Simulation summary

With hybrid DFT (HSE06), we obtain for a cobalt-for-gallium substitution in cubic Ga3AlP4 (P-43m, No. 215) (alloy with ordered site occupancies) a distance from the Co atom to its nearest neighbour, P (charge 0) of 2.32 Å, a displacement of the Co atom from the lattice site (charge 0) of 0.01 Å, a distance from the Co atom to its nearest neighbour, P (charge -1) of 2.33 Å and a displacement of the Co atom from the lattice site (charge -1) of 0.00 Å.